TiZrBa₂Se₆ (space group Pmm2); PET-MAD-S 1.6 (machine-learned potential); average volume per atom 27.7 Å^3/atom
Nb₅ZrN₆ (space group Cmmm), at 9 GPa; DFT (PBE); calculated Eg 0.00 eV
PdMo₃ (space group Pm-3m), keeping the Mo₃Ni lattice; MACE-MPA-0 (machine-learned potential); B0 344 GPa
MoVTi₂Si₈ (space group C222); DFT (r2SCAN); electronic density of states near the Fermi level (within about 0.4 eV) 0.348 states/eV per atom
BiSb₃Se₃Te₃ (space group R3m), biaxially strained by +1.6% in the (001) plane; PBE+D3(BJ) (remark: doubtful: the gap is so narrow that the bands may be crossed or inverted); calculated minimum vertical band gap 0.084 eV
Ni3Zn2Al (space group P4/mmm), +1.2% uniaxial strain along [110]; PET-OMAD-S (machine-learned potential); strain energy 0.368 meV/atom; uniaxial stress (tension positive) 0.751 GPa
In4P3Sb (space group Cm); DFT (r2SCAN); average volume per atom 27.9 Å^3/atom
WTiO4 (space group Cmmm), +2% biaxial strain in the (010) plane; DFT (r2SCAN) (remark: doubtful: it includes the strain energy of another functional's geometry); strain energy 27.64 meV/atom
SnSi₃O₈ (space group C2); DFT (PBE) (remark: doubtful: it includes the strain energy of another functional's geometry); ΔEf -2.38 eV atom⁻¹
Bi₂SnPb (space group P3m1), (0001) biaxial strain, ε∥ = +1.5%, ε⊥ = 0; PW91 (remark: doubtful); Fermi-surface average of vF 5.464 10⁵ m/s
α-NaOH (space group Cmcm); GW (G₀W₀@PBE); calculated Eg 5.72 eV
Ni₃BiLi₄O₈ (space group R-3m); DFT (r2SCAN); total magnetic moment per atom 0.31 μB per atom
La3Ge2N3O4 (space group I-4m2); r2SCAN+D3(BJ); reciprocal of the direction-averaged inverse hole effective mass 1.078 mₑ
BN (space group P63/mmc); GFN1-xTB (tight binding); lowest Γ-point phonon frequency excluding acoustic modes (imaginary reported as negative) 18.27 cm^-1
ZnHgCd₃Se₅ (space group Cc); DFT (r2SCAN); effective mass of electrons 0.07 mₑ
Al₃PAs₂ (space group P3m1); PBE+D3(BJ); average volume per atom 21.9 Å^3/atom